{"compound": "BiGaN2", "space_group": "P-4m2", "method": "WC", "DOS near E_F (about ±0.2 eV) [states/eV per atom]": 0.225, "average band velocity magnitude at E_F [10⁵ m/s]": 3.802}
{"compound": "BaSn", "space_group": "Cmcm", "method": "optB88-vdW", "DOS near E_F (about ±0.2 eV) [states/eV per atom]": 0.440, "average band velocity magnitude at E_F [10⁵ m/s]": 3.379}